DFT results

Formula & Space group & System & measured & Theory & Remark & Result \\
\hline
GeSi & P3m1 & - & - & PBEsol0 & - & theoretical E$_g$^dir 1.953 eV \\
SnPtS4 & C2/m & sheet, 3 layers & - & DFT-PBE & - & theoretical E$_g$^dir 1.044 eV \\
wurtzite AlP & P6$_3$mc & (10-10) slab, 6.7 Å thick & bulk AlP (F-43m): smallest direct gap 3.62 eV & DFT-HSE06 & - & theoretical E$_g$^dir 2.908 eV \\
MnZn & Pm-3m & (1 1 0) slab, 10.4 Å thick & - & DFT (LDA) & - & density of states within about 0.2 eV of the Fermi energy 0.791 states/eV per atom; spin polarization around the Fermi energy -48.44 %; largest local spin magnetic moment μ$_{spin}$ 3.675 Bohr magnetons \\
2H-CSi & P6$_3$mc & (10-10) slab, 10.7-Å-thick slab passivated with hydrogen & - & PET-OMat-S (machine-learned potential) & - & surface formation energy with respect to the bulk and H$_2$ molecules -0.155 J/m2 \\
face-centered cubic Zn & - & (0 0 1) slab, 9.6 Å thick & Zn (hcp, P63/mmc): work function 4.3 eV & rSCAN & - & vacuum work function 4.64 eV \\
CsH$_2$Rb & R-3m & - & - & MACE-MPA-0 (machine-learned potential) & - & ΔE$_f$ -0.21 eV atom⁻¹ \\
Hf3TiN4 & Pmm2 & - & - & DFT-r2SCAN & - & density of states within about 0.4 eV of the Fermi energy 0.271 states/eV per atom \\
BiCuOSe & P4/nmm & (1 0 0) slab, 7.7 Å thick & - & DFT-HSE06 & - & theoretical E$_g$^dir 1.339 eV \\
cubic O$_3$W & - & neutral Li interstitial, 32-atom host supercell & undoped O3W (P21/c): band gap 2.7 eV (indirect) & TPSS & - & theoretical width of the largest electronic gap close to E$_F$ 0.664 eV; theoretical ε(lowest unoccupied) − ε(highest occupied) 0.000 eV \\
antifluorite PRh$_2$ & - & (1 1 1) slab, 12.7 Å thick & - & DFT-PBE & - & vacuum work function 4.60 eV \\
MgSn2O5 & Cmcm & - & - & DFT (LDA) & - & ΔE$_f$ -2.22 eV atom⁻¹ \\
KNi$_2$Se$_2$ & I4/mmm & (1 0 0) slab, 7.7 Å thick & - & DFT (LDA) & - & density of states within about 0.2 eV of the Fermi energy 1.031 states/eV per atom \\
AlAs & - & (10-10) film, ~14 Å thick & - & HSE06@PBE & - & theoretical E$_g$^dir 2.367 eV \\
FeNiPt & P3m1 & Co-for-Fe substitution, -1% equibiaxial strain parallel to (0001), Co doping level 25% & - & DFT-PBE & - & density of states within about 0.4 eV of the Fermi energy 0.964 states/eV per atom; spin polarization around the Fermi energy -58.40 %; net spin magnetisation per cell 14.04 Bohr magnetons; largest local spin magnetic moment μ$_{spin}$ 2.864 Bohr magnetons \\
AsIn$_4$P$_2$Sb & Amm2 & neutral As-on-In antisite (next to 2 P and 2 Sb), 32-atom supercell, referenced to the pure elements & - & PET-OMat-S (machine-learned potential) & - & formation enthalpy 1.06 eV \\
BiNaO$_6$Ti$_2$ & R3 & neutral Bi monovacancy, 40-atom host supercell & - & DFT-PBE & - & net spin magnetisation per cell 1 Bohr magnetons; largest local spin magnetic moment μ$_{spin}$ 0.218 Bohr magnetons \\
S$_3$SeW$_2$ & Cm & sheet, 1L nanosheet & - & DFT-r2SCAN & doubtful & conduction band minimum below the vacuum level 3.55 eV \\
Ga$_2$TiZn & P4/mmm & neutral Ti monovacancy, 32-atom host supercell & - & DFT-PBEsol & - & density of states within about 0.4 eV of the Fermi energy 0.368 states/eV per atom \\
beta-Si3N4 & P63/m & Ga substituting for Si, 1 in 12 & - & DFT-PBEsol & doubtful & net spin magnetisation per cell 0.331 Bohr magnetons; largest local spin magnetic moment μ$_{spin}$ 0.117 Bohr magnetons \\
rutile (O$_2$Ti) & - & (1 0 0) slab, 11.5 Å thick & bulk O2Ti (rutile, P42/mnm): smallest direct gap 3.2 eV & HSEsol & - & theoretical E$_g$^dir 3.608 eV \\
Ti5AlI2 & I4/mmm & sheet, 2 layers & - & PBE+D3(BJ) & - & cleaving energy 0.44 J/m2 \\
rock-salt PbS & - & - & longitudinal speed of sound 3460 m/s, or 3.46 km/s (NaCl type), transverse speed of sound 1910 m/s (NaCl type), Debye temperature 227 K (cubic, single crystal) & DFT-PBEsol & - & polycrystalline longitudinal sound velocity 3.642 km s⁻¹; speed of sound (shear waves, polycrystal) 2.041 km s⁻¹; θ$_D$ from elastic constants 229.2 K \\
AlGaRu$_2$ & P4/mmm & (1 1 0) slab, 8.4 Å thick & - & DFT-PBEsol & - & mean NN distance 2.559 Å; vertical distance between the film's topmost and bottommost nuclei 6.541 Å; minimum distance between any two atoms 2.541 Å \\
GaSb & P4/nmm & - & - & r²SCAN+SOC & doubtful: it relaxed to a cell whose proportions differ from the given one's by over 8% & density of states within about 0.4 eV of the Fermi energy 0.292 states/eV per atom \\
Ce2ZrS6 & P-3m1 & neutral Ce vacancy, 36-atom cell, from the pure elements & - & DFT-PBEsol & - & formation enthalpy 8.17 eV \\
InAl2BSb4 & R3m & (11-20) surface, 6.3 Å film & - & DFT (LDA) & - & mean NN distance 2.452 Å; vertical distance between the film's topmost and bottommost nuclei 5.010 Å; minimum distance between any two atoms 1.683 Å \\
Bi2Sb2SeTe5 & - & neutral Te-on-Bi antisite (next to 1 Se and 5 Te) in a sheet, 20-atom cell & - & DFT-r2SCAN & - & vacuum work function 4.76 eV \\
PdSSe & P2$_1$/c & neutral Se monovacancy, 24-atom host supercell & - & rev-vdW-DF2 & - & average outward displacement of the defect's nearest neighbors -0.236 Å; displacement d$_{max}$ of the most displaced host atom 0.637 Å \\
Al$_3$CoFe & Cm & - & - & DFT-PBE & - & theoretical bandgap energy 0.00 eV \\
Pb3Sn2Se2Te3 & Imm2 & (010) surface, 6.3 Å film & - & DFT-HSE06 & - & ionization potential 4.17 eV \\
zinc-blende CdSe & - & (1 1 0) slab, 13.1 Å thick & - & bond-order (force field) & - & surface energy σ 0.75 J/m2 \\